PBEsol predicts that the (001) face of trirutile Ta$_2$MgO$_6$ (film thickness 9.2 Å) has a surface energy of 2.14 J/m².
MACE-MPA-0 (machine-learned potential) gives the (11$\bar{2}$0) face of AlInCu$_2$Se$_4$ [P$\bar{3}$m1] (film thickness 7.9 Å) a surface energy of 0.04 J/m².
PBE predicts that the (001) face of PdSeS [P2$_1$/c] (film thickness 11.1 Å) (remark: doubtful: it includes the strain energy of another functional's geometry) has a surface energy of 0.57 J/m².
PBE gives the (010) surface of Nb2AsP [Imm2] (3.4 Å film) (remark: doubtful: it includes the strain energy of another functional's geometry) a surface energy of 1.81 J/m².
LDA predicts that the (010) surface of CdBiS2Br [C2/m] (6.0 Å film) (remark: doubtful: it includes the strain energy of another functional's geometry) has a surface energy of 0.66 J/m².
PBEsol gives the (11-20) surface of Ga2Al3As4Sb [R3m] (4.1 Å film) a surface energy of 0.58 J/m².
PBE predicts that the (100) face of Mo$_2$Hf$_2$CN [Cmmm] (film thickness 13.9 Å) (remark: doubtful: it includes the strain energy of another functional's geometry) has a surface energy of 2.13 J/m².
PET-OMat-S (machine-learned potential) predicts that the (11-20) surface of NiHI [P63/mmc] (8.8 Å film) has a surface energy of 0.19 J/m².
PBEsol gives the (001) face of β-SbO$_2$ (film thickness 11.7 Å) a surface energy of 1.29 J/m².
SCC-DFTB (tight binding) predicts that the (0001) face of 2H-Ag (film thickness 12.0 Å) has a surface energy of 1.08 J/m². As measured, Ag (Fm-3m) has a mean surface energy of 1.14 J/m² (crystal-vapour).
PBE gives the (100) face of SnCu$_2$Ag [P2$_1$/m] (film thickness 10.0 Å) a surface energy of 0.68 J/m².
MEAM (force field) predicts that the (001) face of Mn [P4$_1$32] (film thickness 7.4 Å) has a surface energy of 1.56 J/m².